rev-vdW-DF2 predicts that SnGeTe$_{2}$ (Pmc2$_{1}$, orthorhombic) has an average volume per atom of 30.0 Å^3/atom.